Calculated properties

According to DFT (LDA), AlB2N3 (No. 193) (remark: without LO-TO splitting) has a top zone-centre optical mode of 1244 cm⁻¹.
According to PET-MAD-S 1.6+D3(BJ) (machine-learned potential), indium aluminum arsenide (InAl2As3) (No. 119) (on the lattice of InAl2Sb3) (remark: without LO-TO splitting) has a top zone-centre optical mode of 306 cm⁻¹.